Simulation summary

Pd2Ni3 (R-3m)
functional: PBEsol
net magnetic moment μ: 0.55 μ_B/atom

tetragonal perovskite SRO (I4/mcm), ε_[110] = +2%, uniaxial
functional: PBE
net magnetic moment μ: 0.37 μ_B/atom
measured: unstrained SrRuO3 (Pnma): saturation moment per atom = 0.32 μB

Hf2NbTiO8 (P-4m2)
functional: r2SCAN+rVV10
net magnetic moment μ: 0.04 μ_B/atom

CoAlCu2 (P4mm)
functional: SCAN
net magnetic moment μ: 0.25 μ_B/atom

Fe3Co (R-3m), +1% uniaxial strain along [11-20]
functional: PBE
remark: doubtful
net magnetic moment μ: 1.41 μ_B/atom
measured: unstrained Fe3Co (phase not stated): saturation moment per atom = 2.5 μB (approximate peak value of Fe-Co alloys near this composition)

PtNi2 (I4/mmm)
functional: PBE
net magnetic moment μ: 0.50 μ_B/atom

V2WMoTe8 (P-6m2)
functional: r2SCAN
net magnetic moment μ: 0.17 μ_B/atom

iron selenide (FeSe) (Cmme), ε_[010] = +1.5%, uniaxial
functional: r2SCAN+rVV10
net magnetic moment μ: 0.00 μ_B/atom